r2SCAN on HSE06 geometries predicts that the B–P complex (BC–PSi) in 4H-SiC (P63mc, hexagonal) (4H polytype, charge +1, spin 1/2, on the quasi-cubic site of C and the quasi-cubic site of Si, about C1 symmetry, nucleus: C with 4 Si at 1.89 to 1.91 Å, 3.07 Å from the atom with the most spin, mean of 2 alike) has a ∫(ρ↑ − ρ↓) dV over the atom's Voronoi cell of 0.097 electrons.

PBEsol on HSE06 geometries predicts that the Al–Y complex (AlHf–YHf) in o-HfO2 (Pca21, orthorhombic) (charge -1, spin 1/2, about C1 symmetry, nucleus: Hf with 7 O at 2.02 to 2.29 Å, 2.29 Å from the atom with the most spin) (remark: this charge is never the stable one; the electron may be partly the host's own) has a ∫(ρ↑ − ρ↓) dV over the atom's Voronoi cell of -0.006 electrons.